First-principles data

Q: What does PBE0-D3(BJ) give for the gas-phase reaction GaH2(SMe) → GaH2 + SMe?
A: The Ga-S internuclear distance to the outgoing ligand in the undissociated reactant is 2.175 angstrom, the summed Wiberg-Mayer bond order to the departing ligand is 1.21, the compliance-based force constant of the bond that breaks is 225 N/m, the Bader charge of the leaving ligand in the reactant is -0.44 e and the De to unrelaxed fragments is 359 kJ mol⁻¹.